DFT results

compound  symmetry  system  functional  remark  result
zinc-blende SiGe  F-43m  W on Si's site, an ordered alloy, net spin 2 μB at charge 0 and 1 μB at charge -1  DD-r2SCAN  the same atoms are lower as another defect; the spin is unsure  mass-weighted displacement ΔQ between the charge states (0/-1) 0.82 amu^½ Å; largest displacement of an atom between the charge states (0/-1) 0.04 Å
Ni–Cs pair (neutral atoms, isolated)  -  lab energies for Ni on stationary Cs, classical scattering off the repulsive wall of the lowest electronic state found  scalar-relativistic r2SCAN  not checked against measurements  nuclear stopping cross section (at 144 eV) 260 eV Å²; nuclear stopping cross section (at 432 eV) 508 eV Å²; nuclear stopping cross section (at 1442 eV) 959 eV Å²; nuclear stopping cross section (at 4325 eV) 1520 eV Å²
the gas-phase addition MoO2Br2 + CH4 → Mo(CH3O)(OH)Br2  -  -  ωB97X-D3(BJ)  -  activation entropy at 298 K and 1 bar (from separated reactants, singlet path) -137.2 J/(mol K); zero-point contribution to the activation enthalpy (from separated reactants, singlet path) 0.7 kJ/mol
aqueous-phase ligand exchange between [Si(C2H4NO2)(OH)3] and C2H5NO2 yielding [Si(C2H4NO2)2(OH)2] + H2O  -  ligand, in any protonation state: glycinate  PBE0-D3(BJ)/SMD//B3LYP-D4 with no outer waters  not checked against measurements, and ωB97M-V/SMD's mean absolute error on binding constants is 8.1 log units  log10 of the equilibrium constant at 25 °C 1.2
ZrHfO4  No. 7  Ga on the Hf site (GaHf), ferroelectric orthorhombic phase with alternating (001) planes of Hf and Zr, q = -2, S = 1/2, near-C1 symmetry  r2SCAN on HSE06 geometries  this charge is never the stable one  net spin on all the Ga atoms 0.48 electrons; net spin on all the Hf atoms 0.04 electrons; net spin on all the O atoms 0.38 electrons; net spin on all the Zr atoms 0.10 electrons
gaseous MoCl4(OiPr)⁺  -  singlet, cation of: tetrachloro(isopropoxo)molybdenum  ωB97X-D3(BJ)  the ion is at best metastable  shortest Mo-Cl distance (center to ligand) 2.178 Å; longest Mo-Cl distance (center to ligand) 2.233 Å; Mo-O distance 1.758 Å; smallest Cl-Mo-Cl angle 85 degrees; largest Cl-Mo-Cl angle 123 degrees; smallest Cl-Mo-O angle 84 degrees
amorphous Si3N4 with 4.3 NH2 and 4.3 NH per nm², carrying the product of N-H* + MoF6 → N-MoF5* + HF  -  H2 adsorbed, 1.16 nm² cell  HSE06-D3(BJ)//r2SCAN+rVV10  not checked against measurements; one patch of a glass that a learned potential made; the precursor's own reaction is doubtful; the slab has a lower form  molecular adsorption energy (negative if bound) -0.10 eV
manganese cluster containing 4 atoms, supported on tungsten(110)  -  unreacted adsorbed state  r2SCAN+rVV10  this method missed its lab check; its magnetic state differs between methods  energy of the heaped or upright form less the flat-lying form 1.79 eV
Rh2Si  No. 62  r²SCAN geometry, b < a < c setting  LAK + Boltzmann transport with a constant mean free path  not checked against measurements  transverse orbital magnetoresistance Δρ/ρ (averaged over three axes, with field times mean free path at 100 T nm) 3.0 %; transverse orbital magnetoresistance Δρ/ρ (averaged over three axes, with field times mean free path at 1000 T nm) 70 %; longitudinal orbital magnetoresistance Δρ/ρ (averaged over three axes, with field times mean free path at 100 T nm) 1.3 %; longitudinal orbital magnetoresistance Δρ/ρ (averaged over three axes, with field times mean free path at 1000 T nm) 24 %
CCC* → C2* + C* on Ir(111)  -  -  optB88-vdW//rev-vdW-DF2  not checked against measurements  reaction energy (each species adsorbed separately) -0.38 eV
Fd-3m Si_(1−x)B_x with x = 0.781% (3.9×10²⁰ substitutional B atoms per cm³)  -  non-SOC calculation, ordered array of neutral impurities, host at its undoped r2SCAN lattice constants  TASK on r2SCAN geometries  not checked against measurements  Fermi level below the valence band edge (undoped host with as many holes in rigid bands) 0.187 eV; density of states at the Fermi level (undoped host with as many holes in rigid bands) 3.2e+21 per eV per cm³
ZnGaInO4  No. 10  Hg on the Ga site (HgGa), cations ordered, energetically most favourable configuration at each charge  HSE06  not checked against measurements  change in formation energy at a hydrostatic volume change of -1.5% (charge +1, Fermi level at the valence band top) 185 meV; change in formation energy at a hydrostatic volume change of +1.5% (charge +1, Fermi level at the valence band top) -180 meV; change in formation energy at -2% biaxial strain in the (001) plane (charge +1, Fermi level at the valence band top) 261 meV; change in formation energy at +2% biaxial strain in the (001) plane (charge +1, Fermi level at the valence band top) -197 meV; change in formation energy at -1% strain under uniaxial stress along [100] (charge +1, Fermi level at the valence band top) 45 meV; change in formation energy at +1% strain under uniaxial stress along [100] (charge +1, Fermi level at the valence band top) -48 meV
Ag in place of one Ru atom in the top plane of the Ru(0001) surface  -  -  rev-vdW-DF2  -  height of Ag above the clean surface's top atoms 0.44 Å; displacement of Ag from the lattice site 0.44 Å; distance from Ag to the nearest Ru 2.81 Å; Bader charge of Ag -0.14 e; largest displacement of a host atom 0.07 Å
beta-Ga2O3  -  Cr on the Ga site (CrGa), 4i Wyckoff site, 6 O neighbours, mean distance 2.00 Å  r2SCAN with HSE06 band edges  a further charge may be stable; this method missed its lab check  lowest stable charge 0.00 e
bixbyite In2O3  -  Cr on the In site (CrIn), charge +1, spin 1, on the In site with 6 O at a mean 2.19 Å, about C2 symmetry, nucleus: Cr with 6 O at 1.90 to 2.12 Å, part of the defect and with the most spin  PBEsol on HSE06 geometries  not checked against measurements  quadrupole coupling eQVzz/h of ⁵³Cr 21.9 MHz
Y–O bond cleavage in YCl2(H2O)-OY(OH)2(H2O) (a cluster model of Y2O3) by H2O2 in aqueous solution with the reagent's O–O bond left intact  -  3 additional explicit water molecules, 1 M etchant, pathway in which the metal first binds the incoming group  ωB97M-V/SMD//B3LYP-D4  this method missed its lab check; the change with temperature is unreliable; the metal has fewer neighbors than in many solids, so may react far more easily than its film; the metal may hold too few waters; ωB97M-V's barriers on metals are below measured ones; forms with a further bridge, which can be much lower, were left out  Gibbs energy barrier at 80 °C (largest rise from the reactants or any minimum reached first) 42.7 kJ/mol; log10 of the Eyring rate per bond in s⁻¹ (80 °C, 1 mol/L of etchant) 6.5
NbP  I41md  free-standing 1.17 nm thick (100) film, 7 atomic layers  r²SCAN  magnetic here, unlike the bulk, perhaps spuriously; functionals differ widely on its moments  largest atomic magnetic moment 0.52 μB; lowest atomic magnetic moment (negative if opposed to the largest) -0.10 μB; net sum of the atomic magnetic moments (per 28-atom cell) 0.87 μB
fluorosilicate glass (SiOF) with 7% F (modelled as Si36F8O68)  -  reaction Si-O + HCl → Si-Cl + H-O of one molecule with one Si-O bond, at one 1.6 Å bond picked as typical, with the attacked Si bonded to 3 O and 1 F, and the leaving O to 2 Si at an angle of 136° to the bond, in the product  r2SCAN+rVV10  the glass is a bond-switching model  Bader charge of the attacked Si 3.20 e; Bader charge of the leaving O -1.48 e; Bader charge of the molecule's Cl -0.74 e; Bader charge of the transferred H 0.67 e
Ru(P2O7)(H2O)4⁻ (aq)  -  octahedral, doublet, ligand bound by 2 phosphoryl O; ligand, in any protonation state: pyrophosphate  ωB97M-V/SMD//B3LYP-D4 with no outer waters  -  intrinsic atomic orbital charge on Ru 1.36 e; intrinsic atomic orbital charge on the P2O7 ligand -2.97 e; mean intrinsic atomic orbital charge per water ligand 0.15 e; intrinsic atomic orbital charge on the most positive H 0.446 e; spin population on Ru 0.91
α-Al2O3  No. 167  Mn on the Al site (MnAl), q = -1, S = 5/2, n_def = 1×10²⁰ cm⁻³, without phonon–carrier scattering, orientational average  r2SCAN + T-matrix and Boltzmann transport  this method missed its lab check on dopants that give free carriers; leaves out scattering by the defect's spin or reorientation  lattice thermal conductivity at 300 K (with only the defect's mass change) 36.6 W/(m K)
substitutional N at the O site in a-InGaZnO with In:Ga:Zn = 4:2:3  -  site-averaged, Fermi level at the conduction band minimum (n-type limit), ½N2 and ½O2 references  HSE06  a learned potential made the glass; not checked against measurements, and a related check on crystals missed; a single hole may be bound too weakly  formation energy (charge 0) 4.70 eV
polar orthorhombic (Pca21) ZrO2 with uncompensated vacancies on 3.12% of the O sites  -  (001) film at -2% biaxial strain, Zr32O62 cell, single domain, axis 1 the long one and 3 along the polarization as counted from fluorite  LDA  not checked against measurements  elastic constant C44 88 GPa; elastic constant C55 102 GPa; elastic constant C66 147 GPa
(Zn, Hf)-codoped w-GaN with Zn on 8.33% and Hf on 8.33% of cation sites  -  (0001) layer biaxially strained by 0%, one quasi-random Ga40Zn4Hf4N48 structure, one polar domain  LDA  not checked against measurements  piezoelectric constant e33 1.23 C/m²; piezoelectric constant e31 -0.53 C/m²; piezoelectric constant e15 -0.30 C/m²; piezoelectric constant e31,f of a clamped film -0.94 C/m²
an adlayer of atomic F on Si/Ti-terminated Ti5Si3(0001)  -  1.44 nm² cell  rev-vdW-DF2  not checked against measurements; the surface itself rearranges  mean formation energy per adsorbate (14.6 per nm², against F2(g)) -3.97 eV